HSE06 gives a (010)-oriented surface of alpha-RuP4 (d_slab = 4.7 Å) a CBM depth below vacuum of 4.79 eV.
HSE06 gives a slab model of the (100) surface of barium aluminum sulfide BaAl2S4 (≈8-Å-thick layer with the outermost S substituted by Te, indices in the ordered crystal's lattice basis) a CBM depth below vacuum of 2.93 eV.
r²SCAN predicts that a (11-20)-oriented surface of rhombohedral gold gallium sulfide AuGaS2 (R-3m) (d_slab = 7.2 Å) has a CBM depth below vacuum of 3.95 eV.
r²SCAN predicts that a (010)-oriented surface of monoclinic magnesium carbide Mg2C3 (C2/m) (d_slab = 7.0 Å) has a CBM depth below vacuum of 2.24 eV.
r²SCAN predicts that a (100)-oriented surface of orthorhombic CuSbTe (Pnma) (d_slab = 12.8 Å) has a CBM depth below vacuum of 3.98 eV.
HISS gives a 2D form of monoclinic Hf2PtS3Se3 (Cm) (1-layer-thick film) a CBM depth below vacuum of 4.52 eV.
HSE06 predicts that a (010)-oriented surface of monoclinic magnesium tin telluride MgSn5Te6 (C2/m) (d_slab = 19.8 Å) has a CBM depth below vacuum of 4.10 eV.
r2SCAN+D3(BJ) gives a 2D form of monoclinic In2GaTeSe2 (Cm) (1-layer-thick film) (remark: doubtful) a CBM depth below vacuum of 3.91 eV.
GGA-PBEsol predicts that the (010) surface of Y3Sc2InN6 (Cmmm) (14.2 Å film) has a CBM depth below vacuum of 3.18 eV.
r2SCAN+rVV10 gives a (11-20)-oriented surface of rhombohedral MgPb4S2Se3 (R3m) (d_slab = 4.2 Å) (remark: doubtful: the cells may differ in a second way, such as a distortion that only some of them made, so their differences needn't come from the stated change) a CBM depth below vacuum of 2.87 eV.
AM05 predicts that a (100)-oriented surface of tetragonal indium aluminum antimonide In2Al3Sb5 (I-4m2) (d_slab = 4.5 Å) has a CBM depth below vacuum of 3.44 eV.
LDA+U predicts that a (0001)-oriented surface of rhombohedral magnesium vanadium oxide Mg3V2O8 (R-3m) (d_slab = 13.7 Å) has a CBM depth below vacuum of 5.54 eV.
r²SCAN gives a (001) film of CsAuTe (about 14 Å thick) a CBM depth below vacuum of 1.96 eV.
EV93 predicts that a tellurium dopant on a sulfur site (next to 2 Hf and 1 Zr) in a sheet of HfZrS2Se2 (on 1 of 12 sublattice sites) has a CBM depth below vacuum of 4.57 eV.
LDA gives a sheet of ZnTe (R-3m) (1 layer) a CBM depth below vacuum of 3.81 eV. Experiment gives ZnTe (cubic, F-43m) an electron affinity of 3.5 eV.
PBEsol+D3(BJ) gives a (10-11)-oriented surface of rhombohedral KBS2 (R-3c) (d_slab = 10.7 Å) a CBM depth below vacuum of 2.55 eV.